compound, space group, theory, theoretical band gap by HISS [eV], theoretical excess of the least direct gap over the band gap by HISS [eV]
Ag7AsS6, P213, HISS, 1.92, 0.00
stannite CuZn2InS4, I-42m, HISS, 2.58, 0.00
Ca3BeON2, P4/mmm, HISS, 2.90, 0.07
ordered CdSe0.8S0.2, P3m1, HISS, 1.96, 0.00